First-principles data

r²SCAN+rVV10 predicts that C<sub>6</sub>H<sub>6</sub>BrNO (P2<sub>1</sub>/c, #14) has a mean Bader atomic volume of carbon of 9.8 Å3, a mean Bader atomic volume of hydrogen of 6.1 Å3, a mean Bader atomic volume of oxygen of 16.0 Å3, a mean Bader atomic volume of nitrogen of 9.5 Å3 and a mean Bader atomic volume of bromine of 32.9 Å3.

r2SCAN gives NbPd<sub>2</sub>Pt<sub>3</sub> (P2<sub>1</sub>/m, #11) a mean Bader atomic volume of niobium of 11.8 Å3, a mean Bader atomic volume of palladium of 14.7 Å3 and a mean Bader atomic volume of platinum of 17.0 Å3.

r2SCAN predicts that Zr<sub>2</sub>Rh<sub>5</sub>Ge (Pbam, #55) has a mean Bader atomic volume of zirconium of 11.8 Å3, a mean Bader atomic volume of rhodium of 16.9 Å3 and a mean Bader atomic volume of germanium of 13.9 Å3.

r²SCAN+U+rVV10 gives FeC2O4·2H2O (C2/c) a mean Bader atomic volume of iron of 10.1 Å3, a mean Bader atomic volume of hydrogen of 1.6 Å3, a mean Bader atomic volume of carbon of 5.0 Å3 and a mean Bader atomic volume of oxygen of 15.3 Å3.